DFT results

Ca2Cu2AsSb (space group P-6m2, #187), under biaxial strain of -2.4% in the (10-10) plane
functional: r²SCAN
N(E) within ~0.2 eV of EF: 0.112 states/eV per atom
strain energy: 10.30 meV/atom
mean biaxial stress (tension positive): -3.309 GPa

CaPtPb2O6 (space group Cmmm, #65), pressurized to 2.5 GPa
functional: DFT-LDA
remark: doubtful
N(E) within ~0.2 eV of EF: 0.251 states/eV per atom